First-principles data

crystal & space group & case & theory & surface energy [J/m2] \\
\hline
cubic Ta6Co16Ge7 & Fm-3m, No. 225 & (100)-oriented surface & r2SCAN & 2.4 \\
SbP3O9 & Cc & (31-2) surface & r2SCAN & 0.7 \\
monoclinic BaW2O6 & C2/m, No. 12 & (11-1)-oriented surface & r2SCAN & 0.5 \\
rhombohedral Y6WO12 & R-3, No. 148 & (0001)-oriented surface & r2SCAN & 0.9 \\
monoclinic Ba4UN4 & C2/m, No. 12 & (101)-oriented surface & r2SCAN & 0.4 \\
monoclinic chromium(III) tetraphosphate (Cr2P4O13) & P2_1/c, No. 14 & (11-1)-oriented surface & r²SCAN+U & 0.8 \\
monoclinic Fe6Ga2Al & C2/m, No. 12 & (11-2)-oriented surface & r2SCAN & 1.9 \\
Ca2Co12P7 & P-6 & (11-21) surface & r2SCAN & 1.8 \\
Zr2PtSi2 & Immm & (121) surface & r2SCAN & 1.8 \\
Fe2Al9 & P21/c & (101) surface & r2SCAN & 1.3 \\
monoclinic La3Mg7Ir4 & C2/m, No. 12 & (001)-oriented surface & r2SCAN & 0.9 \\
tetragonal Cd4O3S & I-42m, No. 121 & (102)-oriented surface & r2SCAN & 0.7 \\
tetragonal YCu4Zn2 & I4/mmm, No. 139 & (101)-oriented surface & r2SCAN & 1.5 \\
orthorhombic PbY2Te4 & Pnma, No. 62 & (001)-oriented surface & r2SCAN & 0.2 \\
HfNi2ZnAl4 & I4/mmm & (001) surface, no spin & r2SCAN & 1.9 \\
cubic Ti2NbSn & Fm-3m, No. 225 & (210)-oriented surface & r2SCAN & 2.0 \\
monoclinic HfTeO5 & C2/c, No. 15 & (11-2)-oriented surface & r2SCAN & 1.0 \\
YMoB3 & P21/m & (012) surface & r2SCAN & 2.3 \\
cubic CaRhP & P2_13, No. 198 & (520)-oriented surface & r2SCAN & 1.3 \\
Hf7N8 & P-1 & (11-1) surface & r2SCAN & 1.8 \\
tetragonal Y3As2Te & I4/mmm, No. 139 & (001)-oriented surface & r2SCAN & 0.5 \\
double perovskite La2MgSnO6 & - & (111)-oriented surface & r2SCAN & 1.3 \\
orthorhombic CaNi5Si2 & Immm, No. 71 & (110)-oriented surface, spin-restricted & r2SCAN & 1.7 \\
rhombohedral Hf2ZrCo9 & R-3m, No. 166 & (01-18)-oriented surface & r2SCAN & 2.4 \\